Computed values

Compound; Space group; System; Functional; Remark; Result
V2O5; C2/m; holes; HSE06 + spin-orbit coupling; -; "thermopower at 900 K for a doping level of 1e+19 cm⁻³ 643 μV/K; thermopower at 900 K for a doping level of 1e+20 cm⁻³ 445 μV/K; thermopower at 900 K for a doping level of 1e+21 cm⁻³ 247 μV/K"
monoclinic ZrCu2Te2Se; C2/m; -; r2SCAN + spin-orbit coupling; The undoped crystal's own electrons and holes change the coefficient by 10 μV/K or more up to 10¹⁸ per cm³ at 300 K, up to 10¹⁹ at 600 K and up to 10²⁰ at 900 K, and the second set's often at heavier doping and lower temperature too. Those values hang on the gap, and on giving electrons and holes the same relaxation time. r2SCAN usually makes a gap too narrow. HSE06 gives these bands a gap of 0.60 eV; "Seebeck coefficient along the most conductive principal axis at 300 K without doping 187 μV/K; Seebeck coefficient along the most conductive principal axis at 600 K without doping 92 μV/K; Seebeck coefficient along the most conductive principal axis at 900 K without doping 58 μV/K; zero-doping Seebeck coefficient at 300 K in the second most conductive principal direction 334 μV/K; zero-doping Seebeck coefficient at 600 K in the second most conductive principal direction 211 μV/K; zero-doping Seebeck coefficient at 900 K in the second most conductive principal direction 159 μV/K"
GaRuO4; P21/c; -; DFT-r2SCAN; without LO-TO splitting; ω_max(Γ) 780 cm⁻¹
trigonal CrLiRbO4; P31c; -; DFT-r2SCAN; -; "Kurtz–Perry effective second-harmonic generation coefficient dKP 1.46 pm/V; d_max for E(2ω) ∥ E(ω) 2.72 pm/V; Miller's rule coefficient Δ 0.302 pm/V"